An O atom (bonded to 2 In and 2 Ga at 2.06 to 2.42 Å) in amorphous InGaZnO4 (defect-free, quenched sample 1) was studied in DFT (r2SCAN) (remark: such values missed their lab check; a learned potential made the glass), where its quadrupole coupling C_Q of ¹⁷O equals 3.49 MHz and its field-gradient asymmetry η equals 0.76.